Simulation summary

When Sr3(BO3)2 (Pnnm) is calculated with r2SCAN with spin–orbit coupling, the VB spin splitting is 0.00 meV, the k-linear spin-splitting coefficient of the valence band is 0.00 eV Å, the conduction-band spin splitting is 0.00 meV and the spin-splitting coefficient α_CB is 0.00 eV Å. When C25H34O3 (No. 1) is calculated with r2SCAN with spin–orbit coupling, the VB spin splitting is 0.00 meV and the conduction-band spin splitting is 0.00 meV.